Within PBEsol on HSE06 geometries, the aluminum-carbon pair (AlSi–CSi) in beta-Si3N4 (space group P63/m, no. 176) (charge 0, spin 1/2, about C1 symmetry, nucleus: Si with 4 N at 1.72 to 1.74 Å, 1.72 Å from the atom with the most spin, the lower in isotropic coupling's size of 2 such) is found to have a N↑ − N↓ in the atom's Voronoi cell of 0.012 electrons.
Within LAK + Boltzmann transport with a constant mean free path, B2 AuZn (space group Pm-3m) (r2SCAN structure) (remark: the same calculation in r2SCAN missed its lab check; the lattice has imaginary phonons at 295 K in one or more functionals) is found to have an effective carrier density derived from the magnitude of the averaged Hall coefficient at 295 K of 14.7 ×10²² cm⁻³ and a Hall-effect mobility at 295 K per nm of carrier mean free path of 0.512 cm² V⁻¹ s⁻¹.
non-polar orthorhombic (Pbcn) Hf0.5Zr0.5O2 with Ti on 6.25% of the cation sites (clamped to the polar phase's (001) plane at -2% biaxial strain, in its own lowest orientation, one quasi-random Hf15Zr15Ti2O64 cell) was studied in HSE06 on r²SCAN+rVV10 geometries (remark: not checked against measurements), where its energy relative to the polar o-phase (Pca2_1) film equals -41.6 meV per formula unit.
NH2 on amorphous HfO2 with fluorine at 6.7 per nm² (0.84 intact molecules per nm²) was studied in r²SCAN+rVV10 (remark: not checked against measurements; one small patch, and a learned potential made the glass; the surface is metastable, as it has a lower form; a bond of the surface opens), where its adsorption energy, defined as E(adsorbate/surface) − E(surface) − E(free adsorbate) equals -1.36 eV.
Within r²SCAN+rVV10, Er-doped wurtzite AlN with Er on 16.7% of cation sites (zero stress, single Al40Er8N48 SQS, homogeneous polarization switching via the nonpolar h-BN-like phase) is found to have an average anion displacement relative to the cations of 1.149 Å and a path-averaged dynamical charge of the anion of -2.99 e.
Within harmonic transition-state theory on optB88-vdW//rev-vdW-DF2, the reaction COOH* → CO2* + H* on Ni-terminated δ-Ni2Si(100) (axes b < a < c) (remark: the same calculation in rev-vdW-DF2 missed its lab check on barriers) is found to have a base-10 logarithm of the forward reaction rate constant in s⁻¹ at 200 °C of 2.1, a base-10 logarithm of the forward reaction rate constant in s⁻¹ at 300 °C of 4.1, a base-10 logarithm of the forward reaction rate constant in s⁻¹ at 400 °C of 5.5 and a log₁₀(k_−1/s⁻¹), reverse step, per site with θ = 1 for each reacting adsorbate, T = 300 °C of 3.6.
Within r²SCAN+rVV10, the reaction Si(nBu)(OH)3 → C4H11O3Si* + H* (by C-H scission; Si(nBu)(OH)3 = butyltrihydroxysilane) on bare W(110) slab (1.13 nm² surface unit cell) (remark: not checked against measurements) is found to have an energy change from isolated reactants to adsorbed products, surface annealed of -2.39 eV.
Within rev-vdW-DF2, Ta(CH3)(ads) + H(ads) → Ta(ads) + CH4(ads) on Si-terminated TaSi2(10-12) (remark: the saddle is only one stage's, and another may be higher; DFT didn't follow the whole path) is found to have a tantalum-carbon distance in the activated complex (bond being broken) of 2.29 Å, a d(C–H) at the transition state for the incipient bond of 1.58 Å, an absolute value of the transition-state imaginary frequency, frozen slab of 1037 cm-1, a net Bader charge on the adsorbate in the activated complex of 0.58 e and a ZPE difference between transition state and initial state of 0.00 eV.
Within r²SCAN+rVV10, h-BN-like GaN with 16.7% B substitution on the cation sublattice, layers constrained to be planar (zero pressure, one Ga40B8N48 SQS) (remark: the same calculation in HSE06 missed its lab check) is found to have a calculated electronic band gap (counting any defect levels) of 2.0 eV.
Within HSE06 ΔSCF on r²SCAN geometries, the carbon-nitrogen pair (CGe–NGe) in Ge-I (at the measured lattice, charge -1, atom: Ge with 1 N at 1.94 Å and 3 Ge at 2.46 to 2.52 Å, 1.9 Å from the defect) (remark: such values missed their lab check; one k-point can split like atoms by about 0.3 eV) is found to have a Ge 2p core-level shift relative to the perfect crystal of 0.32 eV.
tetragonal (P42/nmc) HfO2 with La on 12.5% of the cation sites, Ge on 6.25% of the cation sites and compensating vacancies on 3.12% of the O sites (stress-free, one quasi-random Hf26La4Ge2O62 cell) was studied in r2SCAN meta-GGA (remark: the same calculation in r2SCAN+rVV10 missed its lab check; the polar phase is strongly distorted; the tetragonal cell is distorted, and is tetragonal only on average), where its energy relative to the polar orthorhombic Pca2_1 phase equals -38.5 meV per formula unit.
*CH3NH2 → *CH3NH + *H over Ru(0001) was studied in RPBE//rev-vdW-DF2, where its energy barrier for the surface reaction from the adsorbed initial state equals 1.37 eV and its ETS − E(gas-phase reactant) equals 0.73 eV.
Within r²SCAN+rVV10, a divacancy formed by removing two adjacent O atoms from the same plane of a free-standing SnO monolayer (remark: such values missed their lab check) is found to have a (0/+1) CTL above the VBM of 1.19 eV, a (0/+1) CTL below the CBM of 2.23 eV, a vacuum-referenced (+1/0) charge transition level of -4.66 eV, a (−1/0) CTL above the VBM of 2.55 eV, a (−1/0) CTL below the CBM of 0.87 eV and a vacuum-referenced (0/-1) charge transition level of -3.31 eV.
An O atom (in O3Ru; bonded to Ru, and to Pt of the surface; one of 2 alike) of the adsorbed product of the step RuO4 → RuO3* + O* on Pt(111) (clean surface) (0.94 nm⁻² coverage) was studied in r²SCAN ΔSCF on r²SCAN+rVV10 geometries (remark: its lab check passed, but had no case like this; the program warned about the relaxation's electronic state; the product may have lower forms), where its O 1s core-level binding energy relative to EF (calibrated against one experimental peak) equals 529.76 eV.
Cl in the symmetric tilt Σ3(111)/[1-10] GB of fcc Rh (areal solute density 1/0.75 nm⁻²) was studied in RPBE (remark: the same calculation in r2SCAN missed its lab check), where its ΔE_seg for the most stable segregation site, bulk Rh substitutional reference (negative = attractive) equals -0.10 eV.
the reaction SiH2Cl2(g) + Si2Cl6(g) → SiHCl2SiCl3(g) + SiHCl3(g) was studied in ωB97X-D3(BJ), where its activation entropy ΔS‡ at 298 K and 1 bar for the singlet pathway from isolated reactants equals -182.9 J/(mol K) and its ΔE_ZPE (singlet TS minus separated reactants) equals 3.9 kJ/mol.